Computed values

| crystal | symmetry | case | functional | remark | result |
|---|---|---|---|---|---|
| BaY2O4 (barium yttrium oxide) | Fd-3m | - | r2SCAN+D3(BJ)-ATM | - | direction-averaged hole mass m_h (harmonic mean) 1.424 m_0 |
| Ag2AlBS4 | I-4 | +1.5% biaxial strain in the (001) plane | PBEsol0 | - | computed minimum direct energy gap 3.936 eV |
| La2Ba2S3OCl2 | Pm | - | MACE-MPA-0 (machine-learned potential) | - | V/N 34 A^3/atom |
| Pb4SnSe3Te2 | R3m | - | PET-OMat-S (machine-learned potential) | - | lowest optical-branch frequency at the BZ center (negative for an imaginary mode) -25.16 cm-1 |
| RuAuZn2 | Fm-3m | - | DFT (PBEsol) | - | lowest optical-branch frequency at the BZ center (negative for an imaginary mode) 143.9 cm-1; λ 0.094; mean free path l_e of conduction electrons at 300 K 26.20 nm |
| Zr2SnS5Se | P3m1 | P = 2 GPa | r2SCAN+D3(BJ) | - | lowest optical-branch frequency at the BZ center (negative for an imaginary mode) 30.91 cm-1 |
| CuAuHgSiSe4 | I-4 | - | PET-OMat-S (machine-learned potential) | - | Hill-averaged shear modulus G_H 18.79 GPa; E_Hill 50.73 GPa; maximum zone-centre phonon frequency ω_max of the modelled cell 371.9 cm-1; isotropic Poisson ratio (VRH) 0.350; longitudinal sound velocity v_l (polycrystalline) 3.473 km/s; isotropic aggregate V_S 1.667 km/s |
| PtIr2Cu3 | P-6m2 | +1.5% biaxial strain in the (0001) plane | HSE03 | - | average DOS within approximately ±0.2 eV of the Fermi level 0.723 states/eV per atom; E(ε) − E(0) 9.886 meV per atom; avg. in-plane stress (+ = tension) 7.321 GPa |
| VPdGa2 | P4/mmm | - | DFT (PBEsol) | without LO-TO splitting | ω_max(Γ) 267 cm-1 |
| Mg6AlSn | Amm2 | - | TM | - | average DOS within approximately ±0.2 eV of the Fermi level 0.355 states/eV per atom |
| InPO4 (indium phosphate) | Cmmm | applied [010]–[100] shear of +1.8% | SevenNet-l3i5 (machine-learned potential) | without LO-TO splitting | ω_max(Γ) 797 cm-1 |
| Na3In3SeS5 | P31m | - | r2SCAN meta-GGA | - | direction-averaged hole mass m_h (harmonic mean) 0.749 m_0; maximum zone-centre phonon frequency ω_max of the modelled cell 282.6 cm-1; mixing enthalpy with respect to P-3m1 NaInSe2 and P-3m1 NaInS2 4.391 meV per atom |
| Pb3Sn2SeTe4 | I4mm | under uniaxial strain of +2.4% in the [100] direction | HSE06 hybrid DFT | - | computed bandgap energy 0.3 eV |
| Ti3NbCN3 | Pmm2 | constrained to the Ti3VCN3 lattice | DFT (PBEsol) | - | average DOS within approximately ±0.2 eV of the Fermi level 0.351 states/eV per atom |
| HfTiZnIn | P4mm | +2.4% (001) biaxial strain, out-of-plane dimension fixed | MS-B86bl | - | average DOS within approximately ±0.2 eV of the Fermi level 1.029 states/eV per atom; average band velocity magnitude at E_F 2.504 10⁵ m/s; E(ε) − E(0) 13.96 meV per atom; avg. in-plane stress (+ = tension) 5.111 GPa |
| Ba2FeCd | R3m | - | HSE06 hybrid DFT | - | largest single-site spin moment (m_max) 3.429 μ_B |
| Sr2MnSnO6 | I4/m | - | PET-OMat-S (machine-learned potential) | - | V/N 13 A^3/atom |
| Be2Hg4TeSe5 | Cm | -4.5% biaxial strain in the (001) plane | HSE06 hybrid DFT | - | lowest optical-branch frequency at the BZ center (negative for an imaginary mode) 28.65 cm-1 |
| ZrRhBi | F-43m | -1% biaxial strain in the (001) plane | SCAN | - | E(ε) − E(0) 3.608 meV per atom; avg. in-plane stress (+ = tension) -2.530 GPa |
| Ta4NbW | C2/m | - | r2SCAN meta-GGA | - | average DOS within approximately ±0.4 eV of the Fermi level 1.108 states/eV per atom; maximum zone-centre phonon frequency ω_max of the modelled cell 209.7 cm-1; mixing enthalpy with respect to C2/m Ta5W and C2/m Nb5W -6.019 meV per atom |
| Y3AlN | Pm-3m | - | r2SCAN meta-GGA | - | bulk modulus 94 GPa |
| In2Ga5P6Sb | R3m | - | r2SCANh | - | computed minimum direct energy gap 0.830 eV |
| InHBr | Immm | - | HSE06 hybrid DFT | - | computed minimum direct energy gap 2.166 eV |
| Mg4Se3O | P-43m | constrained to the Mg4Te3O lattice | MACE-MPA-0 (machine-learned potential) | without LO-TO splitting | ω_max(Γ) 283 cm-1 |